r²SCAN+rVV10 run on bare, unpassivated (-111) surface of the monoclinic polymorph of ZrO2, surface Zr atom (bonded to 6 O, and to Cl of the adsorbate; 1.4 Å below the adsorbate-free surface's top heavy atom; one of 2 alike) beside reacted AlCl3 (split into AlCl2 (on O and Zr) and Cl (on Zr)), adsorption density 0.75 nm⁻² (remark: other products may be lower) finished: minimum bond distance r_min(Zr–O) = 2.09 Å, maximum bond distance r_max(Zr–O) = 2.20 Å, interatomic distance of the Zr-Cl bond (substrate to adsorbate) = 2.72 Å